formula; system; method; result
polar orthorhombic (Pca21) Hf₀.₅Zr₀.₅O₂ with Mg on 3.12% of the cation sites and compensating vacancies on 1.56% of the O sites; on a (001) polar-phase template at -1% epitaxial strain, in its own energetically favored orientation, one Zr₁₆Hf₁₅MgO₆₃ quasirandom configuration; r2SCAN+rVV10; "effective coordination number of Mg 5.6; mean bond length of Mg 2.102 Å; effective coordination number of Hf 6.7; mean bond length of Hf 2.120 Å; effective coordination number of Zr 6.7; mean bond length of Zr 2.135 Å"
tetragonal (P42/nmc) ZrO₂:Mg with Mg at a cation-site fraction of 3.12% and compensating V_O at an O-site fraction of 1.56%; on a (001) polar-phase template at -3% epitaxial strain, in its own energetically favored orientation, one Zr₃₁MgO₆₃ quasirandom configuration; r2SCAN+rVV10; "effective coordination number of Mg 5.2; mean bond length of Mg 2.090 Å; effective coordination number of Zr 6.7; mean bond length of Zr 2.139 Å; effective coordination number of O 3.4; mean bond length of O 2.138 Å"